First-principles data

At the PBE0-D3(BJ) level, gaseous CdCl2 shows a Cd-Cl distance (centre to ligand) of 2.262 Å, an intrinsic atomic orbital charge on the central Cd of 1.32 e and a Bader charge on the central Cd of 1.08 e.

At the RPBE level, diffusion of the interstitial N in bulk CsCl-type RuAl (remark: not checked against measurements) shows a migration barrier of 1.64 eV.

At the transition-state theory on r2SCAN+rVV10 level, the reaction MoO2Cl2 → MoO2Cl* + Cl* on hydroxylated wurtzite ZnO(0001), with 5.6 bridging OH per nm² (1.08 nm² cell, gas at 10 Pa) (remark: this method missed its lab check on sticking probabilities; a higher saddle may lie on the way; a lower path may exist; includes a rearrangement of the surface; other bonds change too; the polar slab has an unscreened field) shows a Arrhenius activation energy of the reaction from the adsorbed state (250 °C) of 0.20 eV, a log10 of the prefactor of the reaction from the adsorbed state in s⁻¹ (250 °C) of 12.7, a log10 of the rate constant of the reaction from the adsorbed state in s⁻¹ (250 °C) of 10.8 and a log10 of the forward rate per site in s⁻¹, ignoring the reverse reaction (250 °C) of 4.2.

According to ωB97M-V/SMD//B3LYP-D4, the aqueous oxidation of the Si-Si bond of Si(SiH3)(NH2)(OH)-SiH3 (a cluster model of silicon with nitrogen) by peracetic acid (3 further explicit waters, etchant at 1 mol/L, multistep oxidation) (remark: this method missed its lab check) has a gas-phase electronic part of the Gibbs energy barrier at 25 °C of 6.7 kJ/mol, a continuum solvation part of the Gibbs energy barrier at 25 °C of -29.6 kJ/mol, a zero-point part of the Gibbs energy barrier at 25 °C of 11.4 kJ/mol, a thermal enthalpy part of the Gibbs energy barrier at 25 °C of -0.5 kJ/mol and an entropic (-TΔS) part of the Gibbs energy barrier at 25 °C of 54.2 kJ/mol.

According to r²SCAN, aluminum incorporated on the silicon sublattice at the [1-10]-axis (112) symmetric tilt grain boundary of C11b-phase MoSi2 (4.89 solutes per nm² of boundary) has a shortest Al-Si distance of 2.60 Å, a shortest Al-Mo distance of 2.64 Å, a Bader charge of the Al solute of 1.89 e and an expansion normal to the boundary, relative to the clean one of 0.03 Å.

At the PBEsol level, rutile TiO2 with 1 Al for Ti and 1 F for O in 8 formula units (lowest arrangement found, (110) film clamped to the lattice of MoO2, space group P1, the ideal rutile cell's axes a ≤ b, single domain at 0 K and fixed strain) (remark: the same calculation in r2SCAN+rVV10 missed its lab check; the cell is polar, so this may be a frozen ferroelectric's response; undoped rutile TiO2 comes out much too soft) shows a permittivity between fields of ±1 MV/cm (normal to the film) of 55.6, a polarization induced by 1 MV/cm (normal to the film, in the stiffer sense) of 4.42 μC/cm² and an energy density stored at 1 MV/cm (normal to the film, in the stiffer sense) of 2.15 J/cm³.

At the r²SCAN level, a Zn atom (bonded to 4 O at 1.90 to 2.04 Å) (the higher in coupling of 2 such) in amorphous In-Ga-Zn oxide (In:Ga:Zn = 1:1:4) (defect-free, quenched sample 1) (remark: such values missed their lab check; a learned potential made the glass) shows a quadrupole coupling C_Q of ⁶⁷Zn of 19.7 MHz and a field-gradient asymmetry η of 0.45.

According to PBE0-D3(BJ) on r2SCAN+rVV10 geometries, one Ne atom in amorphous Nb2O5 network (deepest energy well in a single cell, centered 2.77 Å from the closest atom of the undisturbed matrix, with a closest contact of 2.82 Å between Ne and O) (remark: not checked against measurements; a learned potential made the glass) has a solution energy (from the free gas, negative if bound) of -0.03 eV.

At the HSE06 level, a vacancy of Hf next to interstitial H in monoclinic HfO2 (P21/c) (in its lowest form at each charge) (remark: not checked against measurements) shows a lowest principal value of the elastic dipole (positive if it expands the crystal) (charge -3, Fermi level at the valence band top) of 1.9 eV, a middle principal value of the elastic dipole (positive if it expands the crystal) (charge -3, Fermi level at the valence band top) of 4.1 eV and a highest principal value of the elastic dipole (positive if it expands the crystal) (charge -3, Fermi level at the valence band top) of 16.8 eV.

At the transition-state theory on optB88-vdW//r2SCAN+rVV10 level, the reaction Ru(dmbd)(CO)3 → Ru(dmbd)(CO)2* + CO (Ru(dmbd)(CO)3 = tricarbonyl(2,3-dimethylbutadiene)ruthenium) on Si(100)-(2×1), with one Cl on each dimer atom (1.18 nm² cell, gas at 10 Pa) (remark: not checked against measurements) shows a Arrhenius activation energy of desorption of the gaseous product (250 °C) of 0.14 eV and a log10 of the rate constant of desorption of the gaseous product in s⁻¹ (250 °C) of 12.1.

According to ωB97X-D3(BJ), the gas-phase TS for protolytic formation of BCl2NHN(CH3)2 from BCl3 and (CH3)2NNH2 with release of HCl (via the spin-singlet route) has a B-Cl distance (breaking bond) of 2.65 Å, a B-Cl Mayer bond order (breaking bond) of 0.34, a H-N distance (breaking bond) of 1.19 Å, a H-N Mayer bond order (breaking bond) of 0.50, a B-N distance (forming bond) of 1.52 Å and a B-N Mayer bond order (forming bond) of 1.02.

At the r²SCAN level, an O atom (bonded to 3 Zn; 3.25 Å from the defect) at interstitial H (charge -1; as H on metal; nearest metals Zn at 1.6 Å, Zn at 1.7 Å, Zn at 2.2 Å, Zn at 2.8 Å and Zn at 3.2 Å) in non-crystalline Ga-Zn oxide of metal composition Ga:Zn = 1:5 (remark: such values missed their lab check; a learned potential made the glass; usually not the lowest form at this charge; includes a lasting rearrangement of the glass) shows a quadrupole coupling C_Q of ¹⁷O of 2.93 MHz and a field-gradient asymmetry η of 0.52.